First-principles data

- gaseous Pt(OAc)2, name: bis(acetato)platinum: ωB97X-D3(BJ) distance from the platinum centre to a ligand oxygen atom 2.048 Å, narrowest O–Pt–O angle 63 degrees, largest angle subtended at Pt by two O atoms 180 degrees
- gaseous Pt(O2CH)2, name: bis(formato)platinum: ωB97X-D3(BJ) distance from the platinum centre to a ligand oxygen atom 2.054 Å, narrowest O–Pt–O angle 63 degrees, largest angle subtended at Pt by two O atoms 180 degrees
- gaseous Pt(OH)2⁻, doublet, anion of: dihydroxoplatinum: ωB97X-D3(BJ) distance from the platinum centre to a ligand oxygen atom 1.950 Å, bond angle ∠(O–Pt–O) 177 degrees
- gaseous PtO2⁻, doublet, anion of: platinum dioxide: ωB97X-D3(BJ) distance from the platinum centre to a ligand oxygen atom 1.750 Å, bond angle ∠(O–Pt–O) 170 degrees
- gaseous PtOF⁺, triplet, cation of: fluorooxoplatinum: ωB97X-D3(BJ) Pt–O interatomic distance 1.673 Å, Pt–F interatomic distance 1.813 Å, F-Pt-O bond angle 145 degrees
- the gas-phase protolysis Pt(acac)2 + HCOOH → Pt(HCOO)(acac) + Hacac, Hacac: acetylacetone (enol), acac: acetylacetonate: ωB97X-D3(BJ) d(Pt-O) for the reacting bond of reactant 1 1.99 Å, Mayer bond order of the reacting Pt-O bond in the first reactant 1.21, q_Hirshfeld(Pt) in the first reactant 0.34 e, length of the reacting H–O bond in the second reactant 0.97 Å, H-O Mayer BO (reacting bond, reactant 2) 0.95
- gaseous PtOF2⁺, doublet, cation of: difluorooxoplatinum: ωB97X-D3(BJ) Pt–O interatomic distance 1.655 Å, distance from the platinum centre to a ligand fluorine atom 1.800 Å, bond angle ∠(F–Pt–F) 118 degrees, F-Pt-O bond angle 121 degrees
- transition state of the gas-phase ligand exchange Pt(acac)2 + AlH3 → PtH(acac) + AlH2(acac), singlet path; acac: acetylacetonate: ωB97X-D3(BJ) Pt-O distance (breaking bond) 2.00 Å, Mayer bond order for the Pt-O bond being cleaved 0.73, Al-H distance (breaking bond) 1.65 Å, Mayer bond order for the Al-H bond being cleaved 0.76, length of the forming Pt–H bond 2.08 Å, Mayer bond order between the bond-forming Pt and H atoms 0.20
- intermediate of the gas-phase ligand exchange Pt(acac)2 + Si2H6 → PtH(acac) + CH3C(O)CHC(CH3)OSiH2SiH3, singlet, whose only reacting bonds are the old Pt-O and the new Pt-H; acac: acetylacetonate: ωB97X-D3(BJ) distance between the Pt and O atoms whose bond is broken in the reaction 1.99 Å, Pt–O Mayer BO (bond cleaved in the reaction) 0.86, distance between the Si and H atoms whose bond is broken in the reaction 2.57 Å, Si–H Mayer BO (bond cleaved in the reaction) 0.09, separation of the platinum and hydrogen atoms between which the reaction forms a bond 1.54 Å, bond order (Mayer) of the Pt–H bond formed on going from reactants to products 0.87
- gaseous PtOF2⁻, doublet, anion of: difluorooxoplatinum: ωB97X-D3(BJ) Pt–O interatomic distance 1.748 Å, distance from the platinum centre to a ligand fluorine atom 1.953 Å, bond angle ∠(F–Pt–F) 77 degrees, smallest F–Pt–O bond angle 141 degrees, max. bond angle F-Pt-O 142 degrees
- gas-phase protolysis Pt(CH3)3Cp + CH3OH → Pt(CH3O)(CH3)2Cp + CH4: ωB97X-D3(BJ) distance between the newly bonded Pt and O atoms in the first product 1.99 Å, Mayer's bond order for the new platinum-oxygen bond in the first-listed product 0.73, Pt Hirshfeld charge (first product) 0.54 e, newly formed H–C bond distance in product 2 1.10 Å, second-product Mayer bond order for the newly created H–C bond 1.00